Computed values

Ga₃SbS₄ [No. 139], neutral S monovacancy (VS) (next to 5 Ga and 1 Sb), 32-atom cell; PBE; mean density of states in a window of roughly ±0.4 eV centred on EF 0.253 states/eV per atom
NiAl₂ [No. 139], neutral C interstitial defect (Cᵢ), 27-atom cell; PBE; mean density of states in a window of roughly ±0.4 eV centred on EF 0.335 states/eV per atom
Pd₆GeSi₂ [No. 157], Au substitutional on Pd (AuPd) (11-fold site), 1 in 18; TPSS; mean density of states in a window of roughly ±0.4 eV centred on EF 0.176 states/eV per atom
chromium nitride [No. 139]; PBE (remark: doubtful); mean density of states in a window of roughly ±0.4 eV centred on EF 0.502 states/eV per atom
Ta2W2GeSi7 [Cm]; PBE; mean density of states in a window of roughly ±0.4 eV centred on EF 0.234 states/eV per atom
NbWMo₂S₈ [No. 25]; LDA; mean density of states in a window of roughly ±0.4 eV centred on EF 0.300 states/eV per atom
Zr₂SnMoTe₈ [No. 10]; r2SCAN (remark: not the ground state); mean density of states in a window of roughly ±0.4 eV centred on EF 0.409 states/eV per atom; DOS spin polarization near EF 17.45 %; largest atomic spin magnetic moment 1.369 μ_B
Ti₂NbTa₂C₅ [No. 160]; r2SCAN; mean density of states in a window of roughly ±0.4 eV centred on EF 0.296 states/eV per atom